Within transition-state theory on HSE06-D3(BJ)//r2SCAN+rVV10, WCl5 adsorbed on a full inhibitor layer of acetylacetone (enol) (bound by Hacac + NH2* → C5H7O2* + NH3; 3.4 per nm²) on amorphous Si3N4 with 4.3 NH2 and 4.3 NH per nm² (1.16 nm² cell) (remark: not checked against measurements; one patch of a glass that a learned potential made; the slab has a lower form; with estimated vibrations) is found to have an Arrhenius activation energy of molecular desorption at 400 °C of 1.66 eV, a log10 k_des (k_des in s⁻¹) for desorption of the intact molecule at 250 °C of 3.0, a log10 k_des (k_des in s⁻¹) for desorption of the intact molecule at 400 °C of 6.5 and a log10 k_des (k_des in s⁻¹) for desorption of the intact molecule at 550 °C of 8.8.

Within transition-state theory on ωB97M-V//r2SCAN+rVV10, MoO2Cl2 adsorbed on a full inhibitor layer of (dimethylamino)trimethylsilane (bound by SiMe3(NMe2) + H* → SiC3H9* + C2H7N; 2.7 per nm²), less one molecule per cell, on amorphous WO3 slab with a surface OH density of 4.1 per nm², modeling the native oxide on tungsten (1.46 nm² cell) (remark: not checked against measurements; one patch of a glass that a learned potential made; with estimated vibrations) is found to have an Arrhenius activation energy of molecular desorption at 400 °C of 0.80 eV, a log10 k_des (k_des in s⁻¹) for desorption of the intact molecule at 250 °C of 10.3, a log10 k_des (k_des in s⁻¹) for desorption of the intact molecule at 400 °C of 12.1 and a log10 k_des (k_des in s⁻¹) for desorption of the intact molecule at 550 °C of 13.1.

Within transition-state theory on r2SCAN+rVV10, trimethylgallium adsorbed on bare TiN(100) slab (1.16 nm² cell) (remark: not checked against measurements) is found to have an Arrhenius activation energy of molecular desorption at 250 °C of 1.47 eV, a log10 of the pre-exponential for desorption of the adsorbed molecule without reaction, in s⁻¹, at 250 °C of 18.9, a log10 k_des (k_des in s⁻¹) for desorption of the intact molecule at 150 °C of 1.3, a log10 k_des (k_des in s⁻¹) for desorption of the intact molecule at 250 °C of 4.7, a log10 k_des (k_des in s⁻¹) for desorption of the intact molecule at 350 °C of 7.0 and a log10 k_des (k_des in s⁻¹) for desorption of the intact molecule at 450 °C of 8.6.

Bis(ethylcyclopentadienyl)ruthenium adsorbed on a full inhibitor layer of trimethylamine (bound by NMe3 → C3H8N* + ½ H2; 3.2 per nm²), less one molecule per cell, on bare (0001) face of ruthenium (1.57 nm² cell) was studied in transition-state theory on rev-vdW-DF2//r2SCAN+rVV10 (remark: not checked against measurements; with estimated vibrations), where its Arrhenius activation energy of molecular desorption at 250 °C equals 0.71 eV, its log10 k_des (k_des in s⁻¹) for desorption of the intact molecule at 150 °C equals 9.8, its log10 k_des (k_des in s⁻¹) for desorption of the intact molecule at 250 °C equals 11.4 and its log10 k_des (k_des in s⁻¹) for desorption of the intact molecule at 350 °C equals 12.5.

Phenylphosphonic acid adsorbed on methylated amorphous SiO2 (a model of SiOCH), with 2.8 Si-CH3 and 1.4 OH per nm² (1.45 nm² cell) was studied in transition-state theory on ωB97M-V//r2SCAN+rVV10 (remark: not checked against measurements; one patch of a glass that a learned potential made; the slab may have a lower form), where its Arrhenius activation energy of molecular desorption at 250 °C equals 1.38 eV, its log10 k_des (k_des in s⁻¹) for desorption of the intact molecule at 150 °C equals 2.8, its log10 k_des (k_des in s⁻¹) for desorption of the intact molecule at 250 °C equals 6.0, its log10 k_des (k_des in s⁻¹) for desorption of the intact molecule at 350 °C equals 8.1 and its log10 k_des (k_des in s⁻¹) for desorption of the intact molecule at 450 °C equals 9.6.

Isopropanol adsorbed on bare (110) face of tungsten (1.13 nm² cell) was studied in transition-state theory on rev-vdW-DF2//r2SCAN+rVV10 (remark: this method missed its lab check on desorption), where its Arrhenius activation energy of molecular desorption at 250 °C equals 0.94 eV, its log10 k_des (k_des in s⁻¹) for desorption of the intact molecule at 150 °C equals 5.1, its log10 k_des (k_des in s⁻¹) for desorption of the intact molecule at 250 °C equals 7.3, its log10 k_des (k_des in s⁻¹) for desorption of the intact molecule at 350 °C equals 8.7 and its log10 k_des (k_des in s⁻¹) for desorption of the intact molecule at 450 °C equals 9.7.

Within transition-state theory on r2SCAN+rVV10, benzotriazole adsorbed on amorphous Al2O3 with 7.2 OH/nm² (1.11 nm² cell) (remark: not checked against measurements; includes a surface proton's move; one patch of a glass that a learned potential made; the slab has a lower form) is found to have an Arrhenius activation energy of molecular desorption at 250 °C of 1.45 eV, a log10 of the pre-exponential for desorption of the adsorbed molecule without reaction, in s⁻¹, at 250 °C of 18.4, a log10 k_des (k_des in s⁻¹) for desorption of the intact molecule at 150 °C of 1.2, a log10 k_des (k_des in s⁻¹) for desorption of the intact molecule at 250 °C of 4.5, a log10 k_des (k_des in s⁻¹) for desorption of the intact molecule at 350 °C of 6.7 and a log10 k_des (k_des in s⁻¹) for desorption of the intact molecule at 450 °C of 8.3.

Within transition-state theory on optB88-vdW//r2SCAN+rVV10, MoO2Cl2 adsorbed on a full inhibitor layer of butanal (bound by butanal → C4H7O* + ½ H2; 5.9 per nm²), less one molecule per cell, on bare (110) face of molybdenum (1.54 nm² cell) (remark: not checked against measurements; the adsorbed precursor is ionized, so this holds only at about one per cell; with estimated vibrations) is found to have an Arrhenius activation energy of molecular desorption at 400 °C of 0.71 eV, a log10 k_des (k_des in s⁻¹) for desorption of the intact molecule at 250 °C of 9.6, a log10 k_des (k_des in s⁻¹) for desorption of the intact molecule at 400 °C of 11.1 and a log10 k_des (k_des in s⁻¹) for desorption of the intact molecule at 550 °C of 12.1.

Within transition-state theory on optB88-vdW//r2SCAN+rVV10, (cyclopentadienyl)tris(dimethylamido)hafnium adsorbed on a full inhibitor layer of trimethoxy(propyl)silane (bound by Si(nPr)(OMe)3 + H* → SiC5H13O2* + CH4O; 2.5 per nm²), less one molecule per cell, on amorphous HfO2 with 6.7 OH/nm² (1.19 nm² cell) (remark: not checked against measurements; one patch of a glass that a learned potential made; with estimated vibrations) is found to have an Arrhenius activation energy of molecular desorption at 250 °C of 1.22 eV, a log10 k_des (k_des in s⁻¹) for desorption of the intact molecule at 150 °C of 4.6, a log10 k_des (k_des in s⁻¹) for desorption of the intact molecule at 250 °C of 7.4 and a log10 k_des (k_des in s⁻¹) for desorption of the intact molecule at 350 °C of 9.2.

Tricarbonyl(trimethylenemethane)ruthenium adsorbed on a full inhibitor layer of acetic acid (bound by AcOH + OH* → C2H3O2* + H2O; 3.8 per nm²) on Ru(0001) surface covered by disordered RuO2 with 3.8 OH/nm² (Ru native-oxide model) (1.57 nm² cell) was studied in transition-state theory on rev-vdW-DF2//r2SCAN+rVV10 (remark: not checked against measurements; its electronic state is in doubt; one patch of a glass that a learned potential made; with estimated vibrations), where its Arrhenius activation energy of molecular desorption at 250 °C equals 0.62 eV, its log10 k_des (k_des in s⁻¹) for desorption of the intact molecule at 150 °C equals 10.1, its log10 k_des (k_des in s⁻¹) for desorption of the intact molecule at 250 °C equals 11.6 and its log10 k_des (k_des in s⁻¹) for desorption of the intact molecule at 350 °C equals 12.5.

Within transition-state theory on r2SCAN+rVV10, Hf(NO3)4 adsorbed on a full inhibitor layer of acetylacetone (enol) (bound by Hacac → C5H7O2* + ½ H2; 2.7 per nm²), less one molecule per cell, on bare (111) face of copper (1.48 nm² cell) (remark: not checked against measurements; with estimated vibrations) is found to have an Arrhenius activation energy of molecular desorption at 250 °C of 2.03 eV, a log10 of the pre-exponential for desorption of the adsorbed molecule without reaction, in s⁻¹, at 250 °C of 17.8, a log10 k_des (k_des in s⁻¹) for desorption of the intact molecule at 150 °C of -6.5, a log10 k_des (k_des in s⁻¹) for desorption of the intact molecule at 250 °C of -1.8 and a log10 k_des (k_des in s⁻¹) for desorption of the intact molecule at 350 °C of 1.3.

Within transition-state theory on ωB97M-V//r2SCAN+rVV10, bis(acetylacetonato)dioxomolybdenum adsorbed on AlN(0001), with NH2 on three in four of the top Al atoms and NH3 on the rest (1.00 nm² cell) (remark: not checked against measurements; crowded by its periodic images; the polar slab has an unscreened field) is found to have an Arrhenius activation energy of molecular desorption at 250 °C of 1.01 eV, a log10 k_des (k_des in s⁻¹) for desorption of the intact molecule at 150 °C of 7.0, a log10 k_des (k_des in s⁻¹) for desorption of the intact molecule at 250 °C of 9.3, a log10 k_des (k_des in s⁻¹) for desorption of the intact molecule at 350 °C of 10.9 and a log10 k_des (k_des in s⁻¹) for desorption of the intact molecule at 450 °C of 12.0.